Simulation summary

At the ωB97M-V/SMD//B3LYP-D4 level, the HO<sub>2</sub>⁻-mediated cleavage of the Si-N bond of the silicon nitride cluster model Si(NH<sub>2</sub>)F<sub>2</sub>-N(SiH<sub>3</sub>)<sub>2</sub> in water, the O-O bond of HO<sub>2</sub>⁻ staying intact (3 further explicit waters, etchant at 1 mol/L, associative path) (remark: this method missed its lab check; the change with temperature is unreliable; probably overstates the barrier, as another protonated group would leave first; ωB97M-V's Si-N barriers are far below those from measured etch rates) shows a maximum Gibbs energy rise from the reactants or any minimum to a later transition state at 80 °C of 52.0 kJ mol⁻¹ and a common logarithm of the transition-state theory (TST) rate per bond per second in 1 molar etchant at 80 °C of 5.2.

According to r²SCAN+rVV10, 1L CuInP<sub>2</sub>Se<sub>6</sub> (CuInP<sub>2</sub>S<sub>6</sub> prototype) (at -1% biaxial strain, relaxed from a polar start, dipole pointing up) (remark: not checked against measurements) has a VB edge position at Γ relative to E<sub>vac</sub> on the upper side of -5.521 eV and a vacuum-aligned CBM at the Gamma point (top-side vacuum reference) of -4.047 eV.